Simulation summary

At the HISS level, the oxygen vacancy near the interface between Al2O3 and In-terminated InP(001) (0.1 Å into the amorphous Al2O3 from interface 1, the upper cation-terminated (001) face of InP against Al2O3, at a site bonded to 1 Al + 2 In) (remark: one site in one model; shallow levels aren't counted; includes a wider rearrangement of the stack; a lower structure may be missing) shows a charge state with minimum formation energy at the InP VBM of 2 e and a lowest-energy charge state with the Fermi level at the InP CBM of 0.00 e.